DFT results

Within one-shot HSE06 on r2SCAN+rVV10 orbitals and geometries, a slab model of the tetragonal HfO2 (100) surface (P42/nmc, free-standing, 8 cation layers) (indices for (a, b, c) = (3.6, 3.6, 5.2) Å, 3 HF(ads) per 37 Å² on each side) (remark: not checked against measurements; it may have no barrier to the lower form; sensitive to the arrangement of H; only metastable; the k-mesh can miss a band edge) is found to have an electron affinity from the bulk CBM, averaged over both surfaces of 2.19 eV.